{"compound": "Na2SrO2", "space_group": "P-3m1", "system": "Y substituting for Sr, 1 in 6", "method": "PBEsol", "substitution energy [eV]": -0.31}